Computed values

Task: estimate the DFT (PBEsol) result for AlGaIn2O6 in R3 (+2% biaxial strain in the (0001) plane).
Answer: average electron effective mass 0.21 mₑ

Q: What does DFT (r2SCAN) give for Zn3Mg4O7 in R-3m (+2.4% biaxial strain in the (0001) plane)?
A: The average electron effective mass is 0.37 mₑ.